Simulation summary

## Ba1 Pd1 Sr3 (space group No. 31)
r2SCAN+rVV10 results
d_min (interlayer, atom to atom): 4.37 Å

## Co2 S3 Ta1 (space group No. 11)
r2SCAN+rVV10 results
d_min (interlayer, atom to atom): 3.53 Å